Within r2SCAN+rVV10, the band of the symmetric C-H stretch of CH3 bonded to N (2 modes per cell) at the reacting site after the step O-H* + SiMe2(NMe2)2 → O-SiMe(NMe2)2* + CH4 on a-SiO₂ (4.1 OH/nm²) (1.5 nm² supercell) (remark: such values missed their lab check in r2SCAN+rVV10; one small patch, and a learned potential made the glass; the product may have lower forms) is found to have a lowest harmonic normal-mode frequency within the band of 2971 cm-1 and a max. harmonic freq. in the band of 2977 cm-1.

Within r2SCAN+rVV10, the band of the Al-F stretch of F bonded to Al (the lower in wavenumber of 2 such; 2 modes per cell) on amorphous Al2O3 with 7.2 F per nm² (1.1 nm² cell) (remark: such values missed their lab check in r2SCAN+rVV10; one small patch, and a learned potential made the glass) is found to have a lowest harmonic normal-mode frequency within the band of 842 cm-1 and a max. harmonic freq. in the band of 867 cm-1.

Within r2SCAN+rVV10, the band of the antisymmetric deformation of SiH3 bonded to Ge (2 modes per cell) at the reacting site before the step SiH3* → SiH* + H2(g) (at two bonded surface atoms (Ge-SiH3 and Ge-H)) on Ge(110) covered with hydrogen except at the reacting site (1.4 nm² supercell) is found to have a lowest harmonic normal-mode frequency within the band of 934 cm-1 and a max. harmonic freq. in the band of 942 cm-1.

Within r2SCAN+rVV10, the band of the Si-H stretch of SiH bonded to three Si (3 modes per cell) at the reacting site after the step BH3(g) → BH2* + H* (at two bonded surface atoms (bare Si and bare Si)) on otherwise H-covered Si(110) (1.3 nm² cell) (remark: the product may have lower forms) is found to have a lowest harmonic normal-mode frequency within the band of 2147 cm-1, a max. harmonic freq. in the band of 2180 cm-1, a harmonic wavenumber ν̃ probed by a surface-normal electric field of 2163 cm-1 and a band position (harmonic, electric vector parallel to the surface) of 2154 cm-1.

The band of the antisymmetric deformation of CH3 bonded to Al and Si (mixed with the antisymmetric deformation of CH3 bonded to Si; 2 modes per cell) at the reacting site after the step SiMe3(NMe2) → SiMe3* + NMe2* on bare AlN(10-10) (0.9 nm² supercell) was studied in r2SCAN+rVV10 (remark: the product may have lower forms), where its lowest harmonic normal-mode frequency within the band equals 1452 cm-1 and its max. harmonic freq. in the band equals 1483 cm-1.

Within r2SCAN+rVV10, the band of the Si-N stretch of NH2 bonded to Si (mixed with the motion of the slab's own bonds; 3 modes per cell) at the reacting site before the step N-H* + Hf(NEtMe)4 → N-Hf(NEtMe)3* + HNEtMe on β-Si₃N₄(0001) with 6.0 NH₂/nm² and 6.0 NH/nm² (1.5 nm² supercell) (remark: such values missed their lab check in r2SCAN+rVV10) is found to have a lowest harmonic normal-mode frequency within the band of 825 cm-1, a max. harmonic freq. in the band of 845 cm-1, a harmonic wavenumber ν̃ probed by a surface-normal electric field of 845 cm-1 and a band position (harmonic, electric vector parallel to the surface) of 830 cm-1.